Calculated properties

With r²SCAN+rVV10, we obtain for BaC2O2N2 (R-3c) a bulk modulus of 53 GPa.
Calculations on the erbium molybdenum carbide Er₂Mo₂C₃ (C2/m) with r2SCAN yield a bulk modulus of 172 GPa.
Calculations on perovskite CrSmO₃ with r²SCAN+U yield a bulk modulus of 201 GPa.
With r²SCAN+rVV10, we obtain for Cd₃SeS₂ (Fdd2) a bulk modulus of 60 GPa.
With r²SCAN+rVV10, we obtain for Au₂SbS₂ (C2/m) a bulk modulus of 33 GPa.
With r²SCAN+rVV10, we obtain for Sc₅SbTe₄ (I4/m) a bulk modulus of 70 GPa.
With r2SCAN, we obtain for the Sc-Co-Be compound Sc₂Co₃Be (R3̄m) a bulk modulus of 125 GPa.
Calculations on the indium gallium phosphide In₃GaP₄ (P4̄3m) with r2SCAN yield a bulk modulus of 72 GPa.